Computed values

The bound S–vacancy pair, with the vacancy on the Ru site, in Ru1 Si1 (Pm-3m, cubic) (S adjacent to 6 Si and 2 Ru) was studied in DFT (r2SCAN), where its d_min(S-Si) equals 2.17 Å, its d_min(S-Ru) equals 2.48 Å and its off-centre distance of sulfur from the closest ideal ruthenium site (vacated) equals 0.77 Å.